We ran B2GP-PLYP-D3(BJ)//ωB97X-D3(BJ) on the gas-phase dissociative electron attachment e⁻ + SiHI2 → SiI2 + H⁻ (remark: not checked against measurements) and found that its 0 K thermochemical threshold energy is 1.58 eV.
We ran ωB97M-V//ωB97X-D3(BJ) on Cl atom elimination from SbOCl2 upon gas-phase electron capture to leave the SbOCl⁻ anion (remark: not checked against measurements) and found that its 0 K thermochemical threshold energy is -0.15 eV.
We ran PBE0-D3(BJ)//ωB97X-D3(BJ) on the gas-phase ion-pair formation e⁻ + Si(iPr)3 → Si(iPr)2⁻ + iPr⁺ + e⁻ (remark: not checked against measurements) and found that its 0 K thermochemical threshold energy is 8.99 eV.
We ran r2SCAN-D4//ωB97X-D3(BJ) on the process AuCl(N2)(g) + e⁻ → Au(N2)⁺(g, rearranged) + Cl(g) + 2e⁻ (remark: not checked against measurements) and found that its 0 K thermochemical threshold energy is 12.72 eV.